DFT results

[PBEsol on HSE06 geometries] rutile (titanium dioxide), W_Ti center, charge 0, spin 1, about Cs symmetry, nucleus: Ti with 6 O at 1.99 to 2.06 Å, with the most spin (remark: not checked against measurements): quadrupole coupling eQVzz/h of ⁴⁷Ti = 5.04 MHz